Computed values

B3LYP-D4/C-PCM with no outer waters run on aqueous [Ba(NH3)(OH)(H2O)6]⁺, distorted square antiprismatic, singlet finished: bond length from Ba to ammonia = 2.903 Å, bond length from Ba to hydroxide = 2.782 Å, shortest bond length from Ba to water = 2.796 Å, longest bond length from Ba to water = 2.928 Å